Simulation summary

Cl₂ on the Si(100)-(2×1):F surface, one F on every dimer atom, coverage 0.85 per nm², reacted: split into 2 × Cl (on Si), 1 Cl-Cl bond opened
functional: r2SCAN+rVV10
remark: not checked against measurements; other products may be lower
adsorption energy with surface reaction, referenced to the gas-phase molecule (exothermic negative): -3.91 eV

HfCl4 adsorbed on amorphous SiO2 with 4.1 Si-CH3 per nm², coverage 0.69 per nm², reacted: split into HfCl3 (on O) and Cl (on Si), 1 Hf-Cl bond opened
functional: rev-vdW-DF2//r2SCAN+rVV10
remark: not checked against measurements; one small patch, and a learned potential made the glass; other products may be lower
adsorption energy with surface reaction, referenced to the gas-phase molecule (exothermic negative): -1.32 eV

HCl/m-HfO₂(001) (clean surface), coverage 0.95 per nm², reacted: split into Cl (on Hf) and H (on O), 1 Cl-H bond opened
functional: RPBE-D3//r2SCAN+rVV10
remark: not checked against measurements; the surface is metastable, as it has a lower form
adsorption energy with surface reaction, referenced to the gas-phase molecule (exothermic negative): -2.48 eV

SiMe2Cl2 adsorbed on amorphous Al2O3 with 7.2 OH per nm², coverage 0.90 per nm², reacted: split into SiC2H6Cl (on O) and Cl (unbound), 1 Si-Cl bond opened
functional: RPBE-D3//r2SCAN+rVV10
remark: not checked against measurements; one small patch, and a learned potential made the glass; the surface is metastable, as it has a lower form; other products may be lower
adsorption energy with surface reaction, referenced to the gas-phase molecule (exothermic negative): -1.35 eV

Br₂ on unpassivated, bare Ru(0001), coverage 0.99 per nm², reacted: split into 2 × Br (on Ru), 1 Br-Br bond opened
functional: r2SCAN+rVV10
remark: this method missed its lab check
adsorption energy with surface reaction, referenced to the gas-phase molecule (exothermic negative): -5.57 eV

GeCl₄ on Si₀.₅Ge₀.₅(100)-(2×1):H, one H on every dimer atom, coverage 0.82 per nm², reacted: split into GeCl3 (on Ge) and Cl (on Si), 1 Ge-Cl bond opened
functional: RPBE-D3//r2SCAN+rVV10
remark: not checked against measurements; one random arrangement of the alloy; other products may be lower
adsorption energy with surface reaction, referenced to the gas-phase molecule (exothermic negative): -1.02 eV